First-principles data

crystal, space group, system, functional, remark, result
MgRu2Al3, -, "(110) film, ≈9-Å-thick layer with the outermost Al substituted by Ga, indices in the ordered crystal's lattice basis", HSE, -, work function φ 4.35 eV
Ru2IrSi3, P4/mmm, "(110) surface, 10.4 Å film", HSE, -, electronic DOS in a window of about ±0.2 eV centered on the Fermi energy 0.216 states/eV per atom
Co2AlSi2, P-3m1, "Sb atom occupying a Co lattice site, 1/12 substitution", DFT-LDA, -, electronic DOS in a window of about ±0.4 eV centered on the Fermi energy 0.292 states/eV per atom
Pd2Au8Ag, -, "(110) film, about 8 Å thick (on the ordered crystal's own axes), with Ni for the outermost Au", vdW-DF-cx, -, work function φ 4.80 eV
NaLiBe2P2, P-3m1, "(11-20)-oriented surface, d_slab = 9.1 Å", r²SCAN, -, EA 3.03 eV
Ta4SnC2P, -, "(11-20) film, ≈8-Å-thick layer with the outermost Sn substituted by Al, indices in the ordered crystal's lattice basis", GGA-PBEsol, -, work function φ 4.16 eV
In2CrTeO8, Cmmm, "F atom occupying an O lattice site (next to 1 Cr), 1/16 substitution", HSE, doubtful, theoretical max. energy gap near E_F 2.026 eV
AuAg8, I4/mmm, -, vdW-DF, doubtful: it includes the strain energy of another functional's geometry, heat of formation 0.03 eV per atom
K2SrZn2S4, C2/m, "neutral K vacancy, 27-atom host supercell", r²SCAN, -, average outward breathing displacement of the defect's nearest neighbours -0.032 Å; maximum displacement of a host atom from its unrelaxed position 0.279 Å
Y2AgZn4Al3, C222, "Co atom occupying a Zn lattice site (site 2 of 3), 1/12 substitution", r2SCAN+rVV10, doubtful, substitution energy E_sub 0.51 eV
TaNb3N5, Cm, -, GGA-PBEsol, -, mean atomic volume 11.0 Å^3/atom
CuGa2Te4, P-42m, "neutral Ga-on-Cu antisite defect, pure-element reservoirs, 28-atom supercell", BEEF-vdW, doubtful: it includes the strain energy of another functional's geometry, defect formation energy -0.84 eV
Sb2SSe2, R3m, "sheet, 1 layer", PET-OMat-S+D3(BJ) (machine-learned potential), -, heat of formation -0.23 eV per atom
Ir2ZnAl, Fm-3m, -, HSE, doubtful: it includes the strain energy of another functional's geometry, heat of formation -0.77 eV per atom
ScNbN2, P63/mmc, "(11-20)-oriented surface, d_slab = 7.6 Å", AM05, -, work function φ 2.72 eV
Ag3SiF7, Cm, "Sb atom occupying a Si lattice site, 1/4 substitution", optPBE-vdW, doubtful: it includes the strain energy of another functional's geometry, substitution energy E_sub 4.90 eV